## Al2AsSb in P-4m2, -2% uniaxial strain along [110]
GW (G₀W₀@PBE) results
calculated min. direct gap: 1.158 eV

## InGaAlP3 in P3m1, No. 156
DFT (PBEsol) results
heat of formation: -0.37 eV/atom

## Nb2WVO8 in Cmm2, -4.5% biaxial strain in the (001) plane, other dimensions held
DFT (r2SCAN) results
remark: doubtful
elastic strain energy: 96.06 meV/atom

## GdSmFe4Co13 in R3m
PBE+U results
cell volume per atom: 13.0 Å³/atom

## Hf2Si4C3Ge3 in P3m1
rev-vdW-DF2 results
density of states N(E) averaged over approximately EF ± 0.4 eV: 0.290 states/eV per atom

## tantalum mononitride in P63mc, No. 186
DFT (PBE) results
remark: doubtful
mean Fermi speed: 2.876 10⁵ m/s

## In2GaSb3 in I-4m2, No. 119
DFT (r2SCAN) results
cell volume per atom: 33.1 Å³/atom

## Cu2SnGeO4 in Cm, No. 8
LDA+U results
density of states N(E) averaged over approximately EF ± 0.2 eV: 0.309 states/eV per atom